compound & symmetry & case & functional & remark & result \\
\hline
AuAlTe$_{2}$ & Ibam, No. 72 & Sb at the Te position & r2SCAN+rVV10 with HSE06 band edges & - & unpaired electrons (charge +1) 0.00; unpaired electrons (charge 0) 1; unpaired electrons (charge -1) 0.00 \\
geikielite (MgTiO3) & R-3 & Li on Mg's site & r2SCAN with HSE06 band edges & - & unpaired electrons (charge +1) 0.00; unpaired electrons (charge 0) 1; unpaired electrons (charge -1) 0.00 \\
TiSiO4 & F-43m & interstitial Si & r2SCAN with HSE06 band edges & further charges may be stable & unpaired electrons (charge +2) 0.00; unpaired electrons (charge +1) 1; unpaired electrons (charge 0) 0.00 \\
Ag$_{3}$NSeO$_{3}$ & R3c, No. 161 & C at the N position & r2SCAN with HSE06 band edges & - & unpaired electrons (charge +1) 2; unpaired electrons (charge 0) 1; unpaired electrons (charge -1) 0.00 \\
β-Y2Si2O7 & C2/m & N on O's site, site 2c at 0 0 0.5 & r2SCAN with HSE06 band edges & - & unpaired electrons (charge +1) 2; unpaired electrons (charge 0) 1; unpaired electrons (charge -1) 0.00 \\
PbSb2O6-type CaSb$_{2}$O$_{6}$ & P$\bar{3}$1m, No. 162 & Ca antisite on the Sb site & r2SCAN with HSE06 band edges & - & unpaired electrons (charge -2) 1; unpaired electrons (charge -3) 0.00 \\
Ag$_{2}$HgGeS$_{4}$ & Pc, No. 7 & N at the S position, Wyckoff position 2a (0.61, 0.12, 0.99) & r2SCAN with HSE06 band edges & further charges may be stable & unpaired electrons (charge +2) 1; unpaired electrons (charge -1) 0.00 \\
chalcopyrite AgAlS$_{2}$ & - & S vacancy & r2SCAN with HSE06 band edges & - & unpaired electrons (charge +2) 0.00; unpaired electrons (charge 0) 0.00; unpaired electrons (charge -1) 1 \\
MgCdTe2 & R3m & Mg vacancy & r2SCAN+rVV10 with HSE06 band edges & - & unpaired electrons (charge +2) 0.00; unpaired electrons (charge -1) 1; unpaired electrons (charge -2) 0.00 \\
YBiO$_{3}$ & Pnma, No. 62 & N at the O position, on the 8d position, fractional coordinates 0.18, 0.57, 0.66 & r2SCAN with HSE06 band edges & - & unpaired electrons (charge +3) 0.00; unpaired electrons (charge +2) 1; unpaired electrons (charge +1) 0.00; unpaired electrons (charge 0) 1; unpaired electrons (charge -1) 0.00 \\
bixbyite In$_{2}$O$_{3}$ & - & N interstitial & r2SCAN with HSE06 band edges & further charges may be stable & unpaired electrons (charge +3) 0.00; unpaired electrons (charge +2) 1; unpaired electrons (charge +1) 2; unpaired electrons (charge 0) 1 \\
SiS$_{2}$ & P2$_{1}$/c, No. 14 & Mn at the Si position & r2SCAN+rVV10 with HSE06 band edges & - & unpaired electrons (charge +1) 2; unpaired electrons (charge 0) 3; unpaired electrons (charge -1) 4; unpaired electrons (charge -2) 5 \\
ZrO2 & P42/nmc & Li on Zr's site & r2SCAN with HSE06 band edges & - & unpaired electrons (charge +2) 1; unpaired electrons (charge -1) 0.00; unpaired electrons (charge -3) 0.00 \\
MgInAlTe$_{4}$ & I$\bar{4}$, No. 82 & Si at the Al position & r2SCAN+rVV10 with HSE06 band edges & - & unpaired electrons (charge +1) 0.00; unpaired electrons (charge 0) 1; unpaired electrons (charge -1) 0.00 \\
zinc blende BeTe & - & Al at the Be position & r2SCAN with HSE06 band edges & - & unpaired electrons (charge +1) 0.00; unpaired electrons (charge 0) 1; unpaired electrons (charge -1) 0.00 \\
anhydrite (CaSO4) & Cmcm & Ca vacancy & r2SCAN with HSE06 band edges & further charges may be stable & unpaired electrons (charge -1) 1; unpaired electrons (charge -2) 0.00 \\